{"compound": "ordered Ge1.5Si1.5N4", "space_group": "Pm", "system": "biaxially strained by -1.5% in the (001) plane", "method": "r²SCAN", "volume [Å³/atom]": 11}
{"compound": "C1 Si3", "space_group": "P3m1", "system": "[0001] axis strained uniaxially by +0.5%", "method": "PBE", "remark": "without LO-TO splitting", "highest zone-center phonon [cm-1]": 690}
{"compound": "Nb1 Si4 W1", "space_group": "Cmmm", "method": "PBEsol", "formation energy [eV/atom]": -0.5}
{"compound": "zinc blende HgSe", "space_group": "F-43m", "method": "PBE", "bulk modulus [GPa]": 42, "experimental value": "bulk modulus 51.7 GPa (zincblende)"}